Crystal, Space group, Theory, Energy of mixing from BaSc2HfO6 and BaSc2ZrO6 in the Pmc21 structure [meV/atom]
Ba2Sc4HfZrO12, Pm, PBEsol, 0.149